{"compound": "Zn₂Cd₃MgSe₆", "space_group": "Cm", "method": "PBEsol", "formation energy from the elements [eV per atom]": -0.7}
{"compound": "NbFe3", "space_group": "Pm-3m", "method": "PBEsol", "formation energy from the elements [eV per atom]": 0.0}
{"compound": "In₃B₂As₂Sb₃", "space_group": "Cm", "method": "r²SCAN", "formation energy from the elements [eV per atom]": 0.1}
{"compound": "C₇H₅BrO₂", "space_group": "P2₁", "method": "rVV10", "formation energy from the elements [eV per atom]": -0.3}
{"compound": "GePb₄C₄Sn", "space_group": "I4̄", "method": "PET-OMat-S (machine-learned potential)", "formation energy from the elements [eV per atom]": 1.2}
{"compound": "As₂S₂Se", "space_group": "Pnnm", "method": "PET-OMAD-S+D3(BJ) (machine-learned potential)", "remark": "doubtful", "formation energy from the elements [eV per atom]": -0.1}
{"compound": "W₂HfN", "space_group": "P4/nmm", "method": "PBEsol", "formation energy from the elements [eV per atom]": -0.9}
{"compound": "AlZn₂Ca₄", "space_group": "R3̄m", "method": "r2SCAN+SOC", "remark": "doubtful: it includes the strain energy of another functional's geometry", "formation energy from the elements [eV per atom]": -0.2}
{"compound": "Bi₂Sr₃O₄Te₂", "space_group": "R3̄m", "method": "PBEsol", "remark": "doubtful: it includes the strain energy of another functional's geometry", "formation energy from the elements [eV per atom]": -1.7}
{"compound": "Mg₃Hg₂Se₅", "space_group": "R3m", "method": "r²SCAN", "formation energy from the elements [eV per atom]": -1.0}
{"compound": "Sn₂CdCu₃O₆", "space_group": "P4mm", "method": "r2SCAN+rVV10", "formation energy from the elements [eV per atom]": -0.9}
{"compound": "Bi₄S₂TeSeCl₄", "space_group": "Cm", "method": "PET-OMat-S+D3(BJ) (machine-learned potential)", "formation energy from the elements [eV per atom]": -0.8}
{"compound": "TiMoInC", "space_group": "P63mc", "method": "SevenNet-0 (machine-learned potential)", "formation energy from the elements [eV per atom]": -0.5}
{"compound": "NbWS5", "space_group": "P21/m", "method": "TM", "remark": "doubtful: it includes the strain energy of another functional's geometry", "formation energy from the elements [eV per atom]": -0.9}
{"compound": "Cd₃Cr", "space_group": "Pm3̄m", "method": "MACE-MPA-0 (machine-learned potential)", "remark": "not the ground state", "formation energy from the elements [eV per atom]": 0.2}
{"compound": "Zn₃MgS₂Se₂", "space_group": "R3m", "method": "r²SCAN", "formation energy from the elements [eV per atom]": -1.1}
{"compound": "Pd₄CrTi", "space_group": "C2/m", "method": "AM05", "remark": "not the ground state; doubtful: it includes the strain energy of another functional's geometry", "formation energy from the elements [eV per atom]": -0.3}
{"compound": "GaRuPdHf", "space_group": "F4̄3m", "method": "optB88-vdW", "remark": "doubtful: it includes the strain energy of another functional's geometry", "formation energy from the elements [eV per atom]": -0.6}
{"compound": "MgAsP", "space_group": "Pna2₁", "method": "r²SCAN", "formation energy from the elements [eV per atom]": -0.4}
{"compound": "Sn₃Co₂", "space_group": "P4̄c2", "method": "SevenNet-0 (machine-learned potential)", "remark": "doubtful: it relaxed to a cell whose proportions differ from the given one's by over 8%", "formation energy from the elements [eV per atom]": 0.0}
{"compound": "Ge₇C", "space_group": "Pm", "method": "optB88-vdW", "remark": "doubtful: it includes the strain energy of another functional's geometry", "formation energy from the elements [eV per atom]": 0.3}
{"compound": "CuGe₂SSe₂", "space_group": "P3m1", "method": "PBEsol", "formation energy from the elements [eV per atom]": -0.2}
{"compound": "manganese(II) selenide", "space_group": "P6₃/mmc", "method": "PBEsol", "remark": "not the ground state", "formation energy from the elements [eV per atom]": -0.3, "expt.": "MnSe (α, Fm-3m): formation enthalpy = -0.9219 eV/atom (298.15 K, evaluated from high-temperature and solubility data)"}
{"compound": "GaLi₃Zr₂", "space_group": "Fmmm", "method": "MACE-MPA-0 (machine-learned potential)", "formation energy from the elements [eV per atom]": 0.0}
{"compound": "InCuMn₂", "space_group": "F4̄3m", "method": "r²SCAN", "formation energy from the elements [eV per atom]": 0.0}
{"compound": "Zn₃PbS₂Se₂", "space_group": "Pmm2", "method": "PBEsol", "formation energy from the elements [eV per atom]": -0.6}
{"compound": "BiInAu₂", "space_group": "Pmmm", "method": "RPA@r2SCAN", "remark": "doubtful: it includes the strain energy of another functional's geometry", "formation energy from the elements [eV per atom]": 0.0}
{"compound": "BiIn₂", "space_group": "Fm3̄m", "method": "vdW-DF-cx", "formation energy from the elements [eV per atom]": 0.1}
{"compound": "NiMnTa₂", "space_group": "P4/mmm", "method": "LDA", "remark": "doubtful: it includes the strain energy of another functional's geometry", "formation energy from the elements [eV per atom]": -0.2}
{"compound": "Ni5PdIn9", "space_group": "P31m", "method": "BEEF-vdW", "remark": "doubtful: it includes the strain energy of another functional's geometry", "formation energy from the elements [eV per atom]": -0.2}
{"compound": "Cd₆SnSe₅Te₂", "space_group": "R3m", "method": "PET-MAD-S 1.6 (machine-learned potential)", "formation energy from the elements [eV per atom]": -0.6}
{"compound": "Pb₃SeO₆", "space_group": "R3̄", "method": "r2SCAN+rVV10", "formation energy from the elements [eV per atom]": -1.1}